{"compound": "Cu(111) (clean surface)", "system": "reaction Hf(OiPr)4 → Hf(OiPr)3* + OiPr* (Hf(OiPr)4 = tetraisopropoxohafnium), cell footprint 1.48 nm², gas pressure set to 10 Pa", "method": "transition-state theory on rev-vdW-DF2//r²SCAN+rVV10", "remark": "this method missed its lab check on sticking probabilities; the product can fall back, so it assumes a further step that takes 1 s", "log10(net TOF / s⁻¹) at 150 °C, without competing reactions": -3.4, "log10(net TOF / s⁻¹) at 250 °C, without competing reactions": -5.2, "log10(net TOF / s⁻¹) at 350 °C, without competing reactions": -6.9, "log10(net TOF / s⁻¹) at 450 °C, without competing reactions": -8.0}
{"compound": "clean TiN (100) facet", "system": "reaction benzaldehyde → C7H5O* + H* (by C-H scission, with the H going to the surface's N), cell footprint 1.16 nm², gas pressure set to 10 Pa", "method": "transition-state theory on optB88-vdW//r²SCAN+rVV10", "remark": "r2SCAN+rVV10 missed its lab check on sticking probabilities; the product can fall back, so it assumes a further step that takes 1 s; with estimated vibrations", "log10(net TOF / s⁻¹) at 150 °C, without competing reactions": -23.1, "log10(net TOF / s⁻¹) at 250 °C, without competing reactions": -18.7, "log10(net TOF / s⁻¹) at 350 °C, without competing reactions": -15.7, "log10(net TOF / s⁻¹) at 450 °C, without competing reactions": -14.4}
{"compound": "hydroxylated m-ZrO2(-111) surface (4.5 bridging OH/nm²)", "system": "reaction O-H* + Mo(C6H6)2 → O-Mo(C6H6)(C6H6·H)*, cell footprint 1.33 nm², gas pressure set to 10 Pa", "method": "transition-state theory on r²SCAN+rVV10", "remark": "this method missed its lab check on sticking probabilities; a lower path may exist; a structure isn't fully relaxed; from a constrained structure, not a true saddle; with estimated vibrations", "log10(net TOF / s⁻¹) at 150 °C, without competing reactions": -24.5, "log10(net TOF / s⁻¹) at 250 °C, without competing reactions": -19.9, "log10(net TOF / s⁻¹) at 350 °C, without competing reactions": -16.7, "log10(net TOF / s⁻¹) at 450 °C, without competing reactions": -14.4}
{"compound": "Ru(0001) (clean surface)", "system": "reaction [C4H9S]* + AlMe3 → Me* + [C4H9S]AlMe2* (AlMe3 = trimethylaluminium) at a full inhibitor layer of butanethiol (bound by BuSH → C4H9S* + ½ H2; 5.7 per nm²), less one molecule per cell,, cell footprint 1.57 nm², gas pressure set to 10 Pa", "method": "transition-state theory on r²SCAN+rVV10", "remark": "not checked against measurements; from a constrained structure, not a true saddle; the product can fall back, so it assumes a further step that takes 1 s; the separated products may be too high; the top may be a constrained point on the way into the layer; with estimated vibrations", "log10(net TOF / s⁻¹) at 150 °C, without competing reactions": -2.3, "log10(net TOF / s⁻¹) at 250 °C, without competing reactions": -4.6, "log10(net TOF / s⁻¹) at 350 °C, without competing reactions": -6.1}
{"compound": "amorphous SiO2 film surface with an areal OH density of 4.1/nm²", "system": "reaction O-H* + Ru(chd)(CO)3 → O-Ru(CO)3(chd·H)* (Ru(chd)(CO)3 = tricarbonyl(1,3-cyclohexadiene)ruthenium), cell footprint 1.45 nm², gas pressure set to 10 Pa", "method": "transition-state theory on HSE06-D3(BJ)//r²SCAN+rVV10", "remark": "r2SCAN+rVV10 missed its lab check on sticking probabilities; an approximate top, which may be no true saddle; one patch of a glass that a learned potential made; the product can fall back, so it assumes a further step that takes 1 s; the slab has a lower form", "log10(net TOF / s⁻¹) at 150 °C, without competing reactions": -9.1, "log10(net TOF / s⁻¹) at 250 °C, without competing reactions": -10.4, "log10(net TOF / s⁻¹) at 350 °C, without competing reactions": -11.2, "log10(net TOF / s⁻¹) at 450 °C, without competing reactions": -11.7}
{"compound": "amorphous HfO2 film surface with an areal OH density of 6.7/nm²", "system": "reaction [C2H3O2]* + Hf(OtBu)4 → OtBu* + [C2H3O2]Hf(OtBu)3* (Hf(OtBu)4 = tetrakis(tert-butoxo)hafnium) at a full inhibitor layer of acetic acid (bound by AcOH + OH* → C2H3O2* + H2O; 6.7 per nm²), cell footprint 1.19 nm², gas pressure set to 10 Pa", "method": "transition-state theory on optB88-vdW//r²SCAN+rVV10", "remark": "not checked against measurements; crowded by its periodic images; from a constrained structure, not a true saddle; one patch of a glass that a learned potential made; other bonds change too; the product can fall back, so it assumes a further step that takes 1 s; with estimated vibrations", "log10(net TOF / s⁻¹) at 150 °C, without competing reactions": -25.9, "log10(net TOF / s⁻¹) at 250 °C, without competing reactions": -25.0, "log10(net TOF / s⁻¹) at 350 °C, without competing reactions": -24.4}
{"compound": "Mo(110) (clean surface)", "system": "reaction Ru(EtCp)2 → C14H17Ru* + H* (by C-H scission; Ru(EtCp)2 = bis(ethylcyclopentadienyl)ruthenium) at a full inhibitor layer of butanal (bound by butanal → C4H7O* + ½ H2; 5.9 per nm²), cell footprint 1.54 nm², gas pressure set to 10 Pa", "method": "transition-state theory on optB88-vdW//r²SCAN+rVV10", "remark": "not checked against measurements; a higher saddle may lie on the way; assumes that the H is carried off; the inhibitors move aside, over an unknown barrier; with estimated vibrations", "log10(net TOF / s⁻¹) at 150 °C, without competing reactions": -27.4, "log10(net TOF / s⁻¹) at 250 °C, without competing reactions": -22.5, "log10(net TOF / s⁻¹) at 350 °C, without competing reactions": -19.1}
{"compound": "amorphous Al2O3 film surface with an areal OH density of 7.2/nm²", "system": "reaction O-H* + MoCp2H2 → O-MoH2(C5H5)* + CpH (MoCp2H2 = bis(cyclopentadienyl)dihydridomolybdenum) at a full inhibitor layer of acetylacetone (enol) (bound by Hacac + OH* → C5H7O2* + H2O; 3.6 per nm²), cell footprint 1.11 nm², gas pressure set to 10 Pa", "method": "transition-state theory on HSE06-D3(BJ)//r²SCAN+rVV10", "remark": "not checked against measurements; from a constrained structure, not a true saddle; one patch of a glass that a learned potential made; the final products' energy is unknown; the slab has a lower form; with estimated vibrations", "log10(net TOF / s⁻¹) at 150 °C, without competing reactions": -53.5, "log10(net TOF / s⁻¹) at 250 °C, without competing reactions": -43.4, "log10(net TOF / s⁻¹) at 350 °C, without competing reactions": -36.6}
{"compound": "bare W(110)", "system": "reaction C6H13S* + H2O → HexSH + OH* at a full inhibitor layer of hexanethiol (bound by HexSH → C6H13S* + ½ H2; 6.1 per nm²), 1.48 nm² cell, gas at 10 Pa", "method": "transition-state theory on rev-vdW-DF2//r²SCAN+rVV10", "remark": "r2SCAN+rVV10 missed its lab check on layers' densities and losses; a higher saddle may lie on the way; an unconfirmed saddle; includes a rearrangement of the surface; the loss may only thin the layer; the reference surface relaxed to a lower form; the saddle may be that of another motion; with estimated vibrations", "log10(net TOF / s⁻¹) at 150 °C, without competing reactions": -16.6, "log10(net TOF / s⁻¹) at 250 °C, without competing reactions": -12.0, "log10(net TOF / s⁻¹) at 350 °C, without competing reactions": -8.8, "log10(net TOF / s⁻¹) at 450 °C, without competing reactions": -6.6}
{"compound": "amorphous Si3N4 surface with 4.3 NH2 nm⁻² and 4.3 NH nm⁻²", "system": "reaction N-H* + Mo(cht)(CO)3 → N-Mo(CO)3(cht·H)* (Mo(cht)(CO)3 = tricarbonyl(cycloheptatriene)molybdenum), cell footprint 1.16 nm², gas pressure set to 10 Pa", "method": "transition-state theory on r²SCAN+rVV10", "remark": "this method missed its lab check on sticking probabilities; a higher saddle may lie on the way; a lower path may exist; its edge-sharing tetrahedra may be unusually reactive; one patch of a glass that a learned potential made; the product can fall back, so it assumes a further step that takes 1 s; the slab has a lower form; with estimated vibrations", "log10(net TOF / s⁻¹) at 150 °C, without competing reactions": -19.1, "log10(net TOF / s⁻¹) at 250 °C, without competing reactions": -18.3, "log10(net TOF / s⁻¹) at 350 °C, without competing reactions": -17.7, "log10(net TOF / s⁻¹) at 450 °C, without competing reactions": -17.3}
{"compound": "amorphous WO3 with 4.1 OH per nm² (a model of tungsten's native oxide)", "system": "reaction Hf(MeCp)2Me2 → Hf(MeCp)2Me* + Me* (Hf(MeCp)2Me2 = dimethylbis(methylcyclopentadienyl)hafnium), 1.46 nm² cell, gas at 10 Pa", "method": "transition-state theory on r²SCAN+rVV10", "remark": "this method missed its lab check on sticking probabilities; one patch of a glass that a learned potential made; the product can fall back, so it assumes a further step that takes 1 s; with estimated vibrations", "log10(net TOF / s⁻¹) at 150 °C, without competing reactions": -0.3, "log10(net TOF / s⁻¹) at 250 °C, without competing reactions": -1.9, "log10(net TOF / s⁻¹) at 350 °C, without competing reactions": -4.0, "log10(net TOF / s⁻¹) at 450 °C, without competing reactions": -5.5}
{"compound": "amorphous TiO2 film surface with an areal OH density of 4.1/nm²", "system": "reaction O-H* + MoCl5 → O-MoCl4* + HCl at a full inhibitor layer of 3-hexyne (bound by hexyne + H* → C6H11*; 2.7 per nm²), less one molecule per cell,, cell footprint 1.46 nm², gas pressure set to 10 Pa", "method": "transition-state theory on r²SCAN+rVV10", "remark": "not checked against measurements; an unconfirmed saddle; its electronic state is in doubt; one patch of a glass that a learned potential made; the separated products may be too high; with estimated vibrations", "log10(net TOF / s⁻¹) at 250 °C, without competing reactions": 2.4, "log10(net TOF / s⁻¹) at 400 °C, without competing reactions": 2.6, "log10(net TOF / s⁻¹) at 550 °C, without competing reactions": 2.2}